Calculated properties

Q: What does LAK on r²SCAN geometries give for a Zn atom (bonded to 4 O; 3.13 Å from the defect) at interstitial H (charge +1; as a hydroxyl; nearest metals Zn at 2.4 Å, Ga at 2.5 Å, Zn at 2.7 Å, Zn at 2.7 Å and Zn at 2.7 Å) in amorphous multicomponent oxide with In, Ga and Zn cations in a mole ratio of 1:1:4 (remark: such values missed their lab check; a learned potential made the glass; includes a lasting rearrangement of the glass)?
A: The C_Q(⁶⁷Zn) is 33.4 MHz.

Q: What does rev-vdW-DF2 give for atomic Si adsorbed on Si-terminated tetragonal WSi2(112) (remark: this method missed its lab check)?
A: The formation energy referenced to gas-phase SiH4 and H2 is -0.16 eV.